Simulation summary

| formula | functional | calculated least direct gap [eV] | density [g/cm³] | energy above competing phases [meV/atom] | experiment |
|---|---|---|---|---|---|
| indium vanadate-III | r2SCANh | 4.55 | 4.73 | -46 | InVO4 (phase not stated): density = 4.61 g/cm³ (crystalline phase) |